When MgCoO3 (R-3) is calculated with r2SCAN+rVV10 (remark: doubtful: it includes the strain energy of another functional's geometry), the formation enthalpy is -1.89 eV atom⁻¹.